Computed values

| Formula | Space group | Method | Field gradient Vzz (Pd) [×10²¹ V/m²] | Field gradient's asymmetry (Pd) | Quadrupole coupling size (Pd) [MHz] | Highest NQR line (Pd) [MHz] | Field gradient Vzz (Ge) [×10²¹ V/m²] | Field gradient's asymmetry (Ge) |
|---|---|---|---|---|---|---|---|---|
| La5Pd2Ge | I4/mcm, #140 | r²SCAN | -6.25 | 0.09 | 99.8 | 29.9 | -3.00 | 0.00 |